First-principles data

Calculations on the reaction SiH3* → SiH2* + H* (decomposition of an adsorbed fragment; the group's H moves to a surface Ge atom that is bonded to its site, and its Si atom bonds to a surface Ge atom that is bonded to its site) at neighbouring atoms of two dimers in one row (Ge-SiH3 and Ge-H) on otherwise clean Ge(001)-2×1 (2.56 nm² cell) with transition-state theory on rev-vdW-DF2//r2SCAN+rVV10 (remark: r2SCAN+rVV10 missed its lab check on barriers; a state with two lone dangling bonds may have a lower, spin-polarized form) yield a log k (base 10, s⁻¹), 300 °C of 6.8, a log k (base 10, s⁻¹), 400 °C of 7.5 and a log k (base 10, s⁻¹), 500 °C of 8.1. With r2SCAN, we obtain for NTi in Fm-3m (tensile axis ∥ [111], all other σij = 0) a bond distance r_Ti–N (bond with the largest elongation, ε_tensile = 12.5%) of 2.176 Å and a bond distance r_Ti–N (bond with the largest elongation, ε_tensile = 15%) of 2.191 Å. With a collision-limit estimate on ωB97M(2)//PBE0-D3(BJ), we obtain for the gas-phase reaction ReF5 → ReF4 + F (remark: not checked against measurements) a log10 of the upper-bound first-order rate constant (s⁻¹) in the high-pressure limit at 200 °C of -25.7, a log10 of the upper-bound first-order rate constant (s⁻¹) in the high-pressure limit at 300 °C of -18.3 and a log10 of the upper-bound first-order rate constant (s⁻¹) in the high-pressure limit at 400 °C of -13.1. With r2SCAN + a wind-force scattering model, we obtain for the jump of one solute Al atom into a neighboring Ir vacancy in Ir in Fm-3m (2.72 Å jump with fractional vector 0, 0.5, 0.5) (remark: this method missed its lab check; its sign is often wrong in transition metals) a wind effective valence times resistivity, K, with the current parallel to the atomic jump (negative sign for a wind force along the electron flow) of 48 μΩ·cm. With transition-state theory on rev-vdW-DF2//r2SCAN+rVV10, we obtain for bis(cyclopentadienyl)ruthenium adsorbed on a full inhibitor layer of aniline (bound by aniline → C6H6N* + ½ H2; 1.9 per nm²) on clean (0001) facet of Ru (A = 1.57 nm² per cell) (remark: not checked against measurements; with estimated vibrations) an Arrhenius parameter Ea of molecular desorption at 250 °C of 0.65 eV, a log10[k_des,mol (s⁻¹)] at 150 °C of 8.6, a log10[k_des,mol (s⁻¹)] at 250 °C of 10.1 and a log10[k_des,mol (s⁻¹)] at 350 °C of 11.1. With r2SCAN+rVV10, we obtain for a slab model of the orthorhombic Pca21 ZrO2 (111) surface (free-standing, 6 cation layers) (polar axis along c, 1×2 cell, OH⁻ added to the positive face and H⁺ to the negative face, 2 of each per 92 Å² cell) (remark: not checked against measurements) a d_1,2 (cation layers numbered from the P+ surface) of 2.956 Å, a d_2,3 (cation layers numbered from the P+ surface) of 2.961 Å, a d_3,4 (cation layers numbered from the P+ surface) of 2.964 Å, a d_4,5 (cation layers numbered from the P+ surface) of 2.971 Å and a d_5,6 (cation layers numbered from the P+ surface) of 2.954 Å. With r2SCAN+rVV10//rev-vdW-DF2, we obtain for the reaction Ni(acac)* + H* → Ni* + Hacac* on Ni(111) (Hacac: acetylacetone (enol), acac: acetylacetonate) (remark: this method puts whole depositions too far uphill) an energy of reaction with all species adsorbed separately of 1.01 eV. Calculations on an In atom (bonded to 5 O; 2.04 Å from the defect) at an O vacancy holding one H (charge -1; as H on metal; the missing O was bonded to 1 In and 3 Zn; nearest metals Zn at 1.6 Å, Zn at 1.8 Å, In at 2.0 Å, Zn at 2.2 Å and Zn at 3.1 Å) in amorphous multicomponent oxide with In, Ga and Zn cations in a mole ratio of 5:1:6 with r2SCAN (remark: such values missed their lab check, which had only other elements; a learned potential made the glass; it may ionize in a larger cell; metals trap two of the electrons, and in HSE06 such forms are almost never as stable as charge +1) yield a ¹¹⁵In quadrupolar coupling constant C_Q of 256 MHz and an asymmetry parameter η of the electric field gradient tensor of 0.78. Calculations on HF/β-Si3N4(0001) with 6.0 nm⁻² Si–H and 6.0 nm⁻² NH (intact molecule, surface coverage 0.67 nm^-2) with RPA+rSE@PBEsol//r2SCAN+rVV10 (remark: not checked against measurements) yield an Ead (negative values indicate attraction to the surface) of -0.48 eV. Calculations on the reaction O-H* + Hf(MeCp)2Me(OMe) → O-Hf(MeCp)2Me* + MeOH (Hf(MeCp)2Me(OMe) = methoxo(methyl)bis(methylcyclopentadienyl)hafnium) on amorphous SiO2 film surface with an areal OH density of 4.1/nm² (A = 1.45 nm² per cell) with HSE06-D3(BJ)//r2SCAN+rVV10 (remark: r2SCAN+rVV10 missed its lab check on barriers; one patch of a glass that a learned potential made; the reference surface relaxed to a lower form; the slab has a lower form) yield an activation barrier from the adsorbed state of 0.76 eV and a TS energy relative to separated reactants of -0.94 eV. Calculations on a Hg atom occupying a Mg lattice site in rock-salt MgO (charge-state-specific ground-state geometry) with r2SCAN (remark: not checked against measurements) yield a defect relaxation volume in charge state +2 at EF = E_VBM of 12.0 Å3 and a relaxation volume at charge +2, Fermi level at the bottom of the conduction band of 31.6 Å3. With HSE06, we obtain for Pd on Si's site in diamond cubic Si in Fd-3m a closest palladium–silicon distance, charge state 0 of 2.32 Å, an off-center distance of the Pd dopant, charge state 0 of 0.26 Å, a closest palladium–silicon distance, charge state -1 of 2.32 Å and an off-center distance of the Pd dopant, charge state -1 of 0.20 Å. With RPBE + transition-state theory with a kT/h prefactor, we obtain for a Si dangling bond (backed by three Si, a centre of the Pb family) near the interface of SiO2 layer on Si(001) (model no. 4) (1.3 Å into the Si from interface 1, total charge 0, reaction: Si• + H2 → Si-H + H) (remark: one path at one site in one model; the released atom ends up bonded, not free; the same calculation in HSE06 missed its lab check) a log10 of the zero-point-energy-corrected forward reaction frequency in Hz (s⁻¹) at 125 °C of 8.9, a log10 of the zero-point-energy-corrected forward reaction frequency in Hz (s⁻¹) at 400 °C of 10.8, a zero-point-corrected log10 of the reverse reaction rate in s⁻¹ at 125 °C of 9.7 and a zero-point-corrected log10 of the reverse reaction rate in s⁻¹ at 400 °C of 11.2. Calculations on additional Br adatom on Mo(110) already carrying 5.3 Br atoms/nm² (in-plane cell area 1.12 nm²) with rev-vdW-DF2 (remark: the layer rearranges into a higher form than its reference, and a lower one may exist) yield a minimum adsorbate–surface Br–Mo distance of 2.60 Å. Calculations on an isolated slab with 6 metal-atom layers built from bulk antipolar Pbca Hf0.5Zr0.5O2 in the (100) orientation (indexing cell: 10.0 × 5.2 × 5.1 Å, cation order: alternating Hf/Zr planes, H2O coverage: 4 per 27 Å² cell on each face) with r2SCAN on r2SCAN+rVV10 geometries (remark: the same calculation in r2SCAN+rVV10 missed its lab check) yield a surface energy per unit area (mean of both faces, relative to the crystal and free H2O at 0 K) of -0.90 J/m^2 and a [E(slab + n H2O) − E(bare slab) − n E(H2O)]/n of -1.195 eV. With rev-vdW-DF2, we obtain for the Si-terminated tetragonal MoSi2(112) surface with one Si atom at 0.5 Å depth replaced by Hf (remark: this method missed its lab check on pure metals) a Hf_Si defect formation energy with chemical potentials from solid Hf and solid Si of 0.13 eV and a segregation energy relative to the equivalent site 4.4 Å below the surface (negative if this site is favored) of -0.94 eV. With r2SCAN ΔSCF on r2SCAN+rVV10 geometries, we obtain for a surface W atom (bonded to 10 W, and to N of the adsorbate; level with the adsorbate-free surface's top heavy atom; one of 4 alike) beside reacted NO (split into N (on W) and O (on W)) on uncovered (110) face of tungsten (surface coverage 0.88 nm⁻²) (remark: its lab check passed, but had no case like this; other products may be lower) a W 4f7/2 core-level binding energy relative to EF (calibrated against one experimental peak) of 31.43 eV, a W 4f7/2 core-level shift with respect to the substrate line of 0.04 eV, an initial-state contribution to the W 4f7/2 core-level shift relative to the substrate peak of 0.07 eV and a W 4f7/2 final-state shift vs. the substrate line of -0.03 eV. With HSE06, we obtain for interstitial N next to interstitial O in 4H-SiC in P63mc (4H polytype, charge 0, spin 1/2, about Cs symmetry, nucleus: O with 1 C at 1.36 Å and 3 Si at 1.81 to 2.10 Å, part of the defect, 2.11 Å from the atom with the most spin) (remark: this charge is never the stable one) a ¹⁷O A_iso of -6.40 MHz, a ¹⁷O dipolar hyperfine coupling T (A∥ = a_iso + 2T) of -14.4 MHz, a ¹⁷O quadrupolar coupling constant CQ of -7.78 MHz, a ηQ of 0.01, a ∫(ρ↑ − ρ↓) dV over the atom's Voronoi cell of 0.074 electrons and a net s-electron spin within the atom's projector augmented-wave sphere of 0.001 electrons. Calculations on the Al(CH3)2 + NH3 abstraction channel of the gas-phase AlH(CH3)2 + NH2 reaction with ωB97M-V//ωB97X-D3(BJ) (remark: this method missed its lab check on activation energies; the saddle lies below the separated products) yield a ΔH‡(298 K) relative to separated reactants on the doublet surface of -95.6 kJ/mol. With detailed balance with unit sticking on optB88-vdW//rev-vdW-DF2, we obtain for ZrBr3 adsorbed on Si-terminated ZrSi2(021) (axes c < a < b) (remark: the same calculation in rev-vdW-DF2 missed its lab check on binding energies) a log10(kd/s⁻¹) for desorption at 200 °C of -18.6, a log10(kd/s⁻¹) for desorption at 300 °C of -12.2 and a log10(kd/s⁻¹) for desorption at 400 °C of -7.8. With LDA, we obtain for wurtzite AlN with Sc on 33.3% of the cation sites, with the dopants filling adjacent basal planes in turn (stress-free, Al32Sc16N48 cell) an ε⊥^S (static, E ⊥ c) of 10.06 and a static dielectric tensor component ε33 at fixed strain of 11.65. Calculations on an isolated pair of neutral Sr and Tc atoms (lowest electronic state found, classical scattering by the repulsive part of the potential, by centre-of-mass energy) with scalar-relativistic MP2 (remark: not checked against measurements; less sure, as one determinant describes the pair poorly; far from CCSD(T), as second order isn't enough) yield a momentum transfer cross-section σmt at a collision energy of 100 eV of 4.65 Å², a momentum transfer cross-section σmt at a collision energy of 300 eV of 3.03 Å², a momentum transfer cross-section σmt at a collision energy of 1000 eV of 1.69 Å² and a momentum transfer cross-section σmt at a collision energy of 3000 eV of 0.877 Å². With LDA, we obtain for perovskite-phase SrTiO3 with Ca occupying 2 of the Sr sites in 8 formula units (orthorhombic Pmm2, single special quasirandom structure, stress-free, pseudocubic axes a ≤ b ≤ c) (remark: not checked against measurements; the perovskite cell's tilts and polarity may come from its cation order; omits the quantum motion that keeps real SrTiO3 non-polar; includes local shifts around the defects) an average polar displacement of Ti along a of 0.000 Å, an average polar shift of Ti in the b direction of 0.000 Å and a mean polar off-centring of titanium along the c axis of 0.076 Å. With HSE06, we obtain for defect complex of an oxygen vacancy and an added hydrogen atom near the a-Al2O3/a-InGaZnO4 heterointerface (0.6 Å into the a-Al2O3 from interface 1) (remark: one site in one model; shallow levels aren't counted; the passivant doesn't stay bonded at the defect; its depth differs with its charge) a stable charge state across the a-InGaZnO4 band gap of 3 e.